Computed values

Within ωB97X-D3(BJ), an intermediate of the gas-phase ligand exchange Ta(N(CH3)2)5 + SiH2Cl2 → TaH(N(CH3)2)4 + SiHCl2N(CH3)2 (singlet, with both the old and the new bonds) is found to have a r(Ta–N) of the scissile bond of 2.39 Å, a Mayer bond index of the Ta-N bond that the reaction cleaves of 0.34, a r(Si–H) of the scissile bond of 1.68 Å, a Mayer bond index of the Si-H bond that the reaction cleaves of 0.47, a Ta–H distance (bond formed in the reaction) of 1.94 Å and a Mayer bond order of the Ta–H bond formed in the reaction of 0.42.